DFT results

orthorhombic ordered AlP0.75As0.25 in Pmm2 was studied in PBEsol, where its bulk modulus equals 83 GPa.
Within HSE06, hexagonal Zr3W3Ge2Si in P-62m is found to have a bulk modulus of 191 GPa.